DFT results

Nb₂CAs MAX phase, (0001) plane strained biaxially by +2.4%, remaining dimensions unchanged
functional: r2SCAN
average nearest-neighbor distance: 2.379 Å
minimum first-shell distance around As: 2.715 Å
maximum first-shell As–neighbour separation r_max: 2.715 Å

zinc(II) sulfate (ZnSO₄) (F-43m)
functional: PBE+D3(BJ)
conduction-band effective mass: 0.48 mₑ

BaGaBO₃F₂ (P6₃/m)
functional: PBEsol
formation energy from the elements: -2.87 eV atom⁻¹

ordered Ga₀.₅Al₀.₅Sb (P3m1)
functional: SCAN
atomic volume: 29.0 Å^3/atom

GeSb₂S₄, two-dimensional (2D) nanosheet
functional: HSE06@PBE
remark: doubtful: differences from other cells or methods may come from unequal k-meshes, smearings or other settings
calculated min. direct gap: 0.815 eV

KYZr2O6 (Amm2)
functional: LDA
remark: doubtful
conduction-band effective mass: 1.19 mₑ

InSn (Cmme), -1.5% biaxial strain in the (100) plane
functional: r2SCAN
N(E) within ~0.2 eV of E_F: 0.470 states/eV per atom
average v_F: 10.63 10⁵ m/s

CoPdPt (P3m1)
functional: PBE
intraband plasma frequency ω_p (E ∥ c): 5.362 eV
direction-averaged ρλ: 6.376 10⁻¹⁶ Ω m²
ab-plane ρ × λ: 5.370 10⁻¹⁶ Ω m²
ρλ figure of merit for c-axis transport: 10.19 10⁻¹⁶ Ω m²

ordered W₀.₅Mo₀.₅N (Pnnm)
functional: PBE
maximum first-shell Mo–neighbour separation r_max: 2.192 Å

Ba₂BiTaO₆ (I4/m), ε_[001] = +2.4%, uniaxial
functional: LDA
remark: without LO-TO splitting
highest phonon wavenumber at q = 0 (without LO–TO splitting): 768 cm^-1

TiMoRu₂ (P4/mmm)
functional: PET-OMAD-S (machine-learned potential)
remark: without LO-TO splitting
highest phonon wavenumber at q = 0 (without LO–TO splitting): 301 cm^-1

PtCd₂ (Fm-3m)
functional: MS2
formation energy from the elements: -0.14 eV atom⁻¹

CoNi₃Al₄ (P4/mmm), (001) plane strained biaxially by +1.5%
functional: PBEsol
strain along the (001) plane normal: -1.852 %

1T-Li₂MnO₂
functional: PBE
largest local spin magnetic moment μ_spin: 4.159 μB

BaSr2Sn3O9 (P4/mmm)
functional: PBE
formation energy from the elements: -2.04 eV atom⁻¹

Nb (Im-3m)
functional: GFN1-xTB (tight binding)
incompressibility: 99 GPa
observed: bulk modulus 171 GPa (isothermal, K' fixed at ultrasonic value, high-pressure X-ray diffraction)